Simulation summary

r2SCAN predicts that yttrium scandium vanadium oxide (YScV2O8) in I-4, no. 82 (+1.5% (001) biaxial strain, out-of-plane dimension fixed) has a calculated minimum vertical band gap of 2.915 eV.
PBEsol gives iron gallium selenide (FeGa2Se4) in I-42m, no. 121 a total magnetic moment per atom of 0.00 μ_B/atom.
PET-MAD-S 1.6 (machine-learned potential) gives molybdenum arsenide (MoAs2) in C2/m, no. 12 ((001) biaxial strain, ε = +1.6%) (remark: without LO-TO splitting) a highest optical phonon frequency at Γ of 266 cm^-1.
HSE06 gives Rh2Al3 in I4/mmm a density of states N(E) averaged over approximately EF ± 0.2 eV of 0.456 states/eV per atom.
SevenNet-0 (machine-learned potential) gives strontium ruthenium indium oxide (Sr2RuInO6) in Fm-3m, no. 225 (remark: not the ground state) an atomic volume of 13.7 Å3/atom.
PBEsol predicts that calcium gallium oxide (CaGa2O4) in Fd-3m, no. 227 has a calculated minimum vertical band gap of 2.934 eV.
LDA (VWN) gives Lu2SbTe in R3m, no. 160 a calculated bandgap of 0.00 eV.
BLYP gives MgHg2SSe2 in Cmc21, no. 36 an atomic volume of 29.8 Å3/atom.
PBEsol predicts that Ag2ZnGeSeTe3 in Cm, no. 8 (with the lattice vectors of Ag2CdGeSeTe3) (remark: without LO-TO splitting) has a highest optical phonon frequency at Γ of 214 cm^-1.
MS1 gives Sc4BiAs2Te in Cmmm a density of states N(E) averaged over approximately EF ± 0.4 eV of 0.299 states/eV per atom and a Sc4Bi3Te–Sc4As3Te mixing energy (Cmmm endmembers as reference) of 83.91 meV atom⁻¹.
rVV10 predicts that Sr4SbTe2Cl in I4/mmm has a calculated minimum vertical band gap of 1.052 eV.
PBEsol gives cesium indium ruthenium hydride (CsInRuH6) in P312, no. 149 a calculated bandgap of 2.15 eV.
r2SCAN gives Ca6Al3GaAs8 in P1 a hole effective mass (harmonic mean over directions) of 0.284 m0, a frequency of the highest optical mode at Γ in the computed cell of 365.8 cm^-1 and a Ca3Al2As4–Ca3Ga2As4 mixing energy (C2/c endmembers as reference) of 0.186 meV atom⁻¹.
HSE06+BSE gives ScCl2Br in C2/m, no. 12 an exciton binding energy (lowest direct state) of 1.610 eV, a photon energy of the first optically allowed exciton resonance of 3.430 eV and a refractive index at λ = 589 nm from the Bethe–Salpeter equation of 2.063.
PBEsol predicts that RbNbSe3 in Cmc21 (+1% biaxial strain in the (001) plane) has an atomic volume of 27.9 Å3/atom.
HSE06+D3(BJ) gives TlGaO2Cl2 in C2/c, no. 15 (remark: doubtful) a hole effective mass (harmonic mean over directions) of 1.635 m0.
PBEsol predicts that ordered In0.25Al0.75Sb in R3m, no. 160 has a calculated minimum vertical band gap of 0.780 eV.
r2SCAN predicts that beryllium telluride (BeTe) in P42/mnm, no. 136 (under uniaxial strain of +2% in the [110] direction) has a static εr of 8.0.
r2SCAN predicts that lanthanum hafnium germanide (LaHfGe) in P4/nmm, no. 129 has a density of states N(E) averaged over approximately EF ± 0.2 eV of 1.125 states/eV per atom, a directionally averaged bare plasma frequency of 2.574 eV, an ab-plane unscreened plasma frequency of 2.887 eV, a bare c-axis plasma frequency ωp,c of 1.792 eV, a direction-averaged ρλ of 20.06 10⁻¹⁶ Ω m² and a basal-plane ρλ of 16.11 10⁻¹⁶ Ω m².
SCAN predicts that nickel phosphide (NiP2) in P21/c, no. 14 (remark: doubtful: it includes the strain energy of another functional's geometry) has an E_form of -0.32 eV per atom. In the lab, NiP2 (C2/c) shows a formation enthalpy of -0.4467 eV/atom (298 K, relative to white phosphorus).
PBEsol predicts that intermetallic NbIrCoAl in F-43m, no. 216 has a bulk modulus of 228 GPa.
PBEsol predicts that Ta3MoSi2C2 in P3m1, no. 156 has an elastic stiffness coefficient c33 of 346.8 GPa, an elastic stiffness coefficient c44 of 210.2 GPa, a Poisson's ratio from the Hill-averaged bulk and shear moduli of 0.288, an isotropic aggregate VP of 5.966 km s⁻¹, an isotropic aggregate VS of 3.254 km s⁻¹ and a Debye temperature from elastic constants of 456.3 K.
r2SCAN predicts that vanadium lead oxide (VPbO2) in R-3m, no. 166 (uniaxial [11-20] strain of +2%, laterally clamped) has a total magnetic moment per atom of 0.45 μ_B/atom.
MS-PBEl predicts that Ga3AlNAs3 in Pmm2, no. 25 (remark: doubtful: it includes the strain energy of another functional's geometry) has an E_form of -0.19 eV per atom.
r2SCAN gives intermetallic LaNiAuGa in R3m, no. 160 an atomic volume of 20.5 Å3/atom.
PBEsol gives intermetallic Fe2NiPd in Cmmm, no. 65 (with the lattice vectors of Fe2PtPd) (remark: without LO-TO splitting) a highest optical phonon frequency at Γ of 246 cm^-1.
PBEsol gives ordered Hf0.5Zr1.5N in Amm2, no. 38 an E_form of -1.37 eV per atom.
SOGGA predicts that strontium lanthanum ruthenium oxide (Sr2LaRu3O9) in P-3m1, no. 164 has a calculated bandgap of 0.00 eV.
r2SCAN predicts that Sc2Ru3Ir in R-3m has a lowest Γ-point phonon frequency excluding acoustic modes (imaginary reported as negative) of 64.93 cm^-1.
TASK predicts that ordered AlP0.5Sb0.5 in R3m, no. 160 (at a pressure of 2 GPa) has a calculated minimum vertical band gap of 1.725 eV.
PBEsol predicts that rubidium tantalum fluoride (RbTaF6) in Fm-3m, no. 225 has a mean electronic dielectric constant ε∞ of 1.709, a n_avg (long-wavelength limit, mean over directions) of 1.307 and a birefringence Δn (ne − no) of 0.000.
HSE06 predicts that intermetallic PtAuIn2 in P-3m1, no. 164 has an elastic stiffness coefficient c13 of 67.67 GPa, an elastic stiffness coefficient c33 of 239.2 GPa, an elastic stiffness coefficient c44 of 32.87 GPa and a Poisson's ratio from the Hill-averaged bulk and shear moduli of 0.404.